DFT results

wurtzite GaN (space group P63mc), Fe on Ga's site next to S on N's site, charge 0, spin 2, about Cs symmetry, nucleus: Ga with 4 N at 1.90 to 1.97 Å, 3.27 Å from the atom with the most spin, mean of 2 alike / hybrid DFT (HSE06) / nuclear quadrupole coupling constant (NQCC) of gallium-69 -14.1 MHz / asymmetry of the EFG tensor 0.54 / net unpaired spin inside the atomic Voronoi polyhedron 0.005 electrons / s-projected spin magnetization within the atom's PAW sphere 0.002 electrons / integrated p spin density inside the atomic PAW sphere 0.002 electrons / integrated d spin density inside the atomic PAW sphere 0.002 electrons